Computed values

With r2SCAN+rVV10, we obtain for an N atom (in a molecule with no bond to the surface; bonded to 2 C and Zr; one of 4 alike) of intact adsorbed Zr(NEtMe)4 on α-cristobalite SiO2(101) slab with single (Q3) silanols at a coverage of 4.9 nm⁻² (surface coverage 0.61 nm⁻²) (remark: at best metastable, as a reacted form is lower) a N-C bond distance of 1.45 angstrom, a N-Zr bond distance of 2.06 angstrom and a height along the surface normal, measured from the adsorbate-free slab's topmost heavy atom of 5.1 angstrom.

With r2SCAN+rVV10, we obtain for an N atom (in C4H13N2Si; bonded to 2 C and Si) of the adsorbed product of the step O-H* + SiH(NMe2)3 → O-SiH(NMe2)2* + HNMe2 on hydroxylated wurtzite ZnO(10-10) with 3.0 terminal OH, 3.0 bridging OH and 3.0 H2O per nm² (surface coverage 0.75 nm⁻²) (remark: the product may have lower forms) a N-C bond distance of 1.45 angstrom, a N-Si bond distance of 1.71 angstrom and a height along the surface normal, measured from the adsorbate-free slab's topmost heavy atom of 2.0 angstrom.

Calculations on an N atom (in C8H24HfN4; bonded to 2 C and Hf, and to Ge of the surface) of reacted Hf(NMe2)4 (turned into C8H24ClHfN4 (with Cl from the slab, on Ge)) on Ge(100)-(2×1), with one Cl on each dimer atom (coverage 0.78 per nm²) with r2SCAN+rVV10 (remark: other products may be lower) yield a N-C bond distance of 1.48 angstrom, a N-Hf bond distance of 2.46 angstrom, a distance from adsorbate N to the bonded surface Ge atom of 1.96 angstrom and a height along the surface normal, measured from the adsorbate-free slab's topmost heavy atom of -0.2 angstrom.

With r2SCAN+rVV10, we obtain for an N atom (bonded to 2 C and Hf, and to Pt of the surface; one of 2 alike) of intact adsorbed Hf(NMe2)4 on bare Pt(111) surface (surface coverage 0.94 nm⁻²) a N-C bond distance of 1.47 angstrom, a N-Hf bond distance of 2.34 angstrom, a distance from adsorbate N to the bonded surface Pt atom of 2.09 angstrom and a height along the surface normal, measured from the adsorbate-free slab's topmost heavy atom of 2.3 angstrom.